Simulation summary

- monoclinic Au<sub>6</sub>SnZn [C2/m, monoclinic]: r2SCAN D(E<sub>F</sub>) with spin-orbit interaction 0.38 per eV per atom